First-principles data

vacancy-compensated Y-doped Pca2₁ HfO2, Y on 6.25% of cation sites and vacancies on 1.56% of O sites, ε = -2% (biaxial), (001) film, Hf30Y2O63 SQS supercell, uniform P reversal, spacer and polar layers trading places
functional: DFT-PBEsol
remark: the same calculation in r2SCAN+rVV10 missed its lab check; real films switch at far lower fields
intrinsic coercive field for forward switching, from the steepest slope of the energy path: 13.8 MV/cm
theoretical intrinsic coercivity from the steepest slope of the polarization-reversal path, backward: 10.5 MV/cm

polar orthorhombic (Pca21) ZrO2 with Si on 3.12% of the cation sites and Ti on 3.12% of the cation sites, no applied stress, Zr30SiTiO64 quasirandom supercell (one configuration), homogeneous reversal via polar-spacer layer interchange
functional: DFT (LDA)
remark: the same calculation in r2SCAN+rVV10 missed its lab check; the polar phase is strongly distorted; real films switch at far lower fields
intrinsic coercive field for forward switching, from the steepest slope of the energy path: 5.5 MV/cm
theoretical intrinsic coercivity from the steepest slope of the polarization-reversal path, backward: 5.7 MV/cm

polar orthorhombic HfO2 (space group 29) with a cation-site Sn fraction of 6.25%, uniform switching through the tetragonal structure, (111) film, ε_biax = +2%, one quasirandom Hf30Sn2O64 cell
functional: DFT (LDA)
remark: the same calculation in r2SCAN+rVV10 missed its lab check; the tetragonal structure is distorted; real films switch at far lower fields
intrinsic coercive field for forward switching, from the steepest slope of the energy path: 13.4 MV/cm
theoretical intrinsic coercivity from the steepest slope of the polarization-reversal path, backward: 18.1 MV/cm

As-doped wurtzite AlN (8.33% anion substitution), stress-free Al48N44As4 supercell, coherent polarization reversal via the layered hexagonal structure
functional: DFT-r2SCAN
remark: the same calculation in r2SCAN+rVV10 missed its lab check; real films switch at far lower fields
intrinsic coercive field for forward switching, from the steepest slope of the energy path: 68.4 MV/cm
theoretical intrinsic coercivity from the steepest slope of the polarization-reversal path, backward: 67.6 MV/cm